Simulation summary

Within r2SCAN+rVV10, Mo$_{2}$AlC MAX phase is found to have a D$_{calc}$ of 7.30 g/cm^3, a decomposition energy ΔE$_{d}$ (compound minus competing phases) of 72 meV atom⁻¹, an E$_{coh}$ per atom of 6.04 eV/atom and a DOS(E$_{F}$) of 0.42 per eV per atom.
KNaV2O6 in C2/c was studied in r2SCAN+rVV10, where its D$_{calc}$ equals 2.98 g/cm^3, its decomposition energy ΔE$_{d}$ (compound minus competing phases) equals -12 meV atom⁻¹ and its E$_{coh}$ per atom equals 5.46 eV/atom.
Within DFT-r2SCAN, LiRuO$_{3}$ in R$\bar{3}$, #148 is found to have a D$_{calc}$ of 4.91 g/cm^3 and an E$_{coh}$ per atom of 4.73 eV/atom.
Within DFT-r2SCAN, Lu5Ir3 in P63/mcm is found to have a D$_{calc}$ of 13.97 g/cm^3, a decomposition energy ΔE$_{d}$ (compound minus competing phases) of 39 meV atom⁻¹, an E$_{coh}$ per atom of 6.27 eV/atom and a DOS(E$_{F}$) of 0.45 per eV per atom.
Mg$_{3}$NiO$_{4}$ in Pm$\bar{3}$m, #221 was studied in DFT-r2SCAN, where its D$_{calc}$ equals 4.42 g/cm^3, its decomposition energy ΔE$_{d}$ (compound minus competing phases) equals -15 meV atom⁻¹ and its E$_{coh}$ per atom equals 5.18 eV/atom.
Nb$_{6}$RhAu in Pm$\bar{3}$, #200 was studied in DFT-r2SCAN, where its D$_{calc}$ equals 10.23 g/cm^3, its decomposition energy ΔE$_{d}$ (compound minus competing phases) equals -1 meV atom⁻¹, its E$_{coh}$ per atom equals 6.15 eV/atom and its DOS(E$_{F}$) equals 0.87 per eV per atom.
RhPb$_{2}$ in Cmce, #64 was studied in DFT-r2SCAN, where its D$_{calc}$ equals 12.36 g/cm^3, its decomposition energy ΔE$_{d}$ (compound minus competing phases) equals 4 meV atom⁻¹, its E$_{coh}$ per atom equals 3.81 eV/atom and its DOS(E$_{F}$) equals 0.44 per eV per atom.
LuPb3 in Pmma was studied in DFT-r2SCAN, where its D$_{calc}$ equals 11.39 g/cm^3, its decomposition energy ΔE$_{d}$ (compound minus competing phases) equals 51 meV atom⁻¹, its E$_{coh}$ per atom equals 3.41 eV/atom and its DOS(E$_{F}$) equals 0.43 per eV per atom.
Within DFT-r2SCAN, Li$_{4}$RuOsO$_{7}$ in P1, #1 is found to have a D$_{calc}$ of 5.53 g/cm^3 and an E$_{coh}$ per atom of 4.79 eV/atom.
When GeNb3S6 (2H-NbS2 superstructure, hexagonal) is measured, the density is 4.64 g/cm³ (calculated from lattice parameters, X-ray). GeNb$_{3}$S$_{6}$ in P6$_{3}$/mcm, #193 was studied in DFT-r2SCAN, where its D$_{calc}$ equals 4.56 g/cm^3, its decomposition energy ΔE$_{d}$ (compound minus competing phases) equals -15 meV atom⁻¹, its E$_{coh}$ per atom equals 5.21 eV/atom and its DOS(E$_{F}$) equals 0.29 per eV per atom.
Within DFT-PBEsol, Y4CoNi3Sb4 in P-43m is found to have a D$_{calc}$ of 7.26 g/cm^3 and a DOS(E$_{F}$) of 0.64 per eV per atom.
PmMg$_{16}$Al$_{12}$ in I$\bar{4}$3m, #217 was studied in DFT-r2SCAN, where its D$_{calc}$ equals 2.47 g/cm^3, its decomposition energy ΔE$_{d}$ (compound minus competing phases) equals 6 meV atom⁻¹ and its DOS(E$_{F}$) equals 0.43 per eV per atom.